Task: estimate the r²SCAN+U shifted to the HSE06 gap result for KMnInF<sub>6</sub> in P-31c.
Answer: RI (long-wavelength limit) 1.41, ion-clamped dielectric constant 1.99, index of refraction n for 589 nm light 1.42, long-wavelength birefringence 0.021, birefringence (λ = 589 nm) 0.023 and reciprocal dispersive power 75